## Cs2SnI6 double perovskite, +2% uniaxial strain parallel to [001]
PBE+D3(BJ) results
remark: without LO-TO splitting
highest zone-center phonon frequency: 151 cm⁻¹